Simulation summary

Calculations on a shorted capacitor of polar (Pca21) Hf0.5Zr0.5O2 (001) between W(110) electrodes (8 cation planes thick, ordered alloy, bcc W strained to fit the film, single domain, polarization counted from cubic fluorite, with Sn in place of all the outermost cations at its top interface, polarized away from the top interface, planes counted from the interface that the polarization points away from) with r²SCAN+rVV10 (remark: not checked against measurements; an interface reacted) yield a Fermi-level density of states of cation layer 1 of 0.081 per eV per cation, a Fermi-level density of states of cation layer 2 of 0.0067 per eV per cation, a Fermi-level density of states of cation layer 3 of 0.00063 per eV per cation, a Fermi-level density of states of cation layer 4 of 5.9e-05 per eV per cation, a Fermi-level density of states of cation layer 5 of 5.2e-05 per eV per cation and a Fermi-level density of states of cation layer 6 of 0.00057 per eV per cation.
With r²SCAN+rVV10, we obtain for the Ni(001)/P4mm-PbZr₀.₅Ti₀.₅O₃(001)/Ni(001) junction in short circuit (16 cation planes thick, ending in (Zr,Ti)O2 below and PbO above, ordered alloy, fcc Ni strained to fit the film, single domain, polarized away from the top interface, planes counted from the interface that the polarization points away from) (remark: not checked against measurements; an interface reacted) a Fermi-level density of states of cation layer 1 of 0.089 per eV per cation, a Fermi-level density of states of cation layer 2 of 0.023 per eV per cation, a Fermi-level density of states of cation layer 3 of 0.0028 per eV per cation, a Fermi-level density of states of cation layer 4 of 0.00064 per eV per cation, a Fermi-level density of states of cation layer 5 of 0.00011 per eV per cation and a Fermi-level density of states of cation layer 6 of 2.1e-05 per eV per cation.
Calculations on a short-circuited Ir(111)/Hf₀.₅Zr₀.₅O₂(111)/Ir(111) capacitor with the film in the ferroelectric Pca2_1 phase (6 cation planes thick, ordered alloy, fcc Ir strained to fit the film, abrupt single-domain model, polarization counted from cubic fluorite, with 1/2 O removed and 1/2 F added for each outermost cation at its top interface, polarized toward the top interface, planes counted from the interface that the polarization points away from) with r²SCAN+rVV10 (remark: not checked against measurements) yield a Fermi-level density of states of cation layer 1 of 0.054 per eV per cation, a Fermi-level density of states of cation layer 2 of 0.0034 per eV per cation, a Fermi-level density of states of cation layer 3 of 0.00019 per eV per cation, a Fermi-level density of states of cation layer 4 of 0.00019 per eV per cation, a Fermi-level density of states of cation layer 5 of 0.0039 per eV per cation and a Fermi-level density of states of cation layer 6 of 0.095 per eV per cation.
With r²SCAN+rVV10, we obtain for an MFM capacitor at 0 V (ferroelectric: Pca21 Hf₀.₅Zr₀.₅O₂ (001), both electrodes: Si-terminated CoSi₂ (001)) (8 cation planes thick, ordered alloy, fluorite-type CoSi2 strained to fit the film, abrupt single-domain model, polarization counted from cubic fluorite, with 1/2 N added for each outermost cation at its top interface, polarized toward the top interface, planes counted from the interface that the polarization points away from) (remark: not checked against measurements; the electrode is strained by up to 5.1%) a Fermi-level density of states of cation layer 1 of 0.057 per eV per cation, a Fermi-level density of states of cation layer 2 of 0.0068 per eV per cation, a Fermi-level density of states of cation layer 3 of 0.00027 per eV per cation, a Fermi-level density of states of cation layer 4 of 2e-05 per eV per cation, a Fermi-level density of states of cation layer 5 of 1.5e-05 per eV per cation and a Fermi-level density of states of cation layer 6 of 0.00015 per eV per cation.